Computed values

## (V_O + 2H) defect near the Al2O3/In0.5Ga0.5As(001) interface with cation termination of the In0.5Ga0.5As, 0.1 Å into the In0.5Ga0.5As from interface 1, the upper cation-terminated (001) face of In0.5Ga0.5As against Al2O3
HISS results
remark: one site in one model; a metastable level in HSE06; the same calculation in HSE06 missed its lab check
ε(+1/0) − E_VBM, In0.5Ga0.5As: 0.07 eV